At the HSE level, disilicon trioxide [R-3, #148] shows a computed least direct gap of 5.80 eV.
According to r²SCAN, RbNa2VO4 [I-42m, #121] has a bulk modulus of 47 GPa.
At the r²SCAN level, interstitial He in B-Ta2O5 [C2/c] shows a binding energy of one added He atom of -1.01 eV, a volume that one added He atom takes up of 8.1 Å³ and a change of the cell's net moment with one He atom added of 0.00 μB.
According to r²SCAN, AlSi29C29N [Cm, #8] has a density of 3.23 g/cm³ and an energy above competing phases of 14 meV/atom.
At the HSE06+D3 level, Ba3Sn(PF6)8 [Amm2, #38] shows a density of 3.11 g/cm³ and an energy above competing phases of 23 meV/atom.
At the r2SCAN+rVV10 level, Cu3ZnScTe4 [P-43m, #215] shows an energy of formation of -0.4 eV/atom.
According to r²SCAN, Ti14Nb5O4N17 [P3m1] (remark: the magnetic order is undecided) has a net moment of 0.0 μB/atom.
According to r²SCAN, a (01-12) slab of NaBiHf2O6 [R3, #146] (remark: may be polar) has a surface energy of 1.2 J/m2.
At the r2SCAN+rVV10 level, PbSn6GeTe8 [Fm-3m, #225] shows a shear modulus of 33 GPa and a Young's modulus of 79 GPa.
At the r²SCAN level, ScMgTi2Al3 [P-6m2, #187] shows a net moment of 0.0 μB/atom.
At the r²SCAN level, Fe2PdAu [P4mm] shows an energy of formation of -0.1 eV/atom.
At the r2SCAN+rVV10 level, a (0001) slab of bulk Janus 3R-molybdenum sulfoselenide shows a surface energy of 0.2 J/m2.
According to r²SCAN, Fe2Co2BeAs2 [I4/m, #87] has a net moment of 0.0 μB/atom.
According to r²SCAN, CsInH4 [Pnma, #62] has an electronic permittivity by r2SCAN of 2.71.
According to r²SCAN, V2B5 [P6/mmm, #191] has an energy of formation of -0.6 eV/atom.
At the r²SCAN level, a (211) slab of L12 Pt3Sn shows a surface energy of 1.6 J/m2.
At the HSE06 with spin-orbit coupling level, B4AsP3 [P3m1, #156] shows an excess of the least direct gap over the band gap by HSE06 with spin-orbit coupling of 1.71 eV and a narrowing of HSE06's band gap by spin-orbit coupling of 0.06 eV.
At the HSEsol level, NaLi6Pb8Cl24 [P-1] shows a computed band gap with spin-orbit coupling of 2.07 eV, a density of 4.26 g/cm³ and an energy above competing phases of 48 meV/atom.
According to r²SCAN, MgZr2TiC2N2 [R-3m] has a shear modulus of 153 GPa and a Young's modulus of 369 GPa.
At the r2SCAN+rVV10 level, Zn2Be8Se7S3 [P2] shows a hole mass in the lightest direction of 0.36 mₑ, a hole mass in the heaviest direction of 1.47 mₑ, a distance from the holes' edge to the other spin's of 0.00 eV and a holes' distance to the next band at their edge of 0.06 eV.
At the r²SCAN level, a (111) slab of NaLiF2 [P4/mmm, #123] (remark: perhaps lowered by a distortion) shows a surface energy of 0.4 J/m2.
According to r²SCAN, Mn9Bi8 [P-6m2, #187] has a largest atomic moment of 4.20 μB, a magnetisation of 0.82 T, a size of the spin polarisation at Fermi level of 32 % and a lead of parallel spins over the best other order of -13.6 meV per magnetic atom.
At the r2SCANh level, Pt35SiS36 [Pmm2, #25] shows a net moment of 0.0 μB/atom.
At the r2SCAN+U level, trizinc divanadate [P21/c, #14] shows a net moment of 0.0 μB/atom.